With r2SCAN+U, we obtain for a (010) slab of Ti5La4Si4O22 [#12] (terminated by half a plane of Ti2O12, with La4Ti3Si4O10 beneath, from the bulk band edges) an ionization potential of 4.08 eV.
Calculations on a (001) slab of V2Zn2O7 [#2] (O-terminated, with O and Zn beneath, from the bulk band edges) with DFT-HSE06 yield an ionization potential of 8.21 eV.